At the r2SCAN ΔSCF on r2SCAN+rVV10 geometries level, a surface Zr atom (bonded to 6 O; 1.4 Å below the surface's top heavy atom; one of 9 alike) of clean (-111) face of ZrO2 in the monoclinic phase (remark: its lab check passed, but had no case like this; its calibration, in a metal, may not carry over; less sure for a transition metal in a compound) shows a binding energy Eb of the zirconium 3d5/2 level with respect to the vacuum level on a scale anchored to one measured peak of 186.75 eV.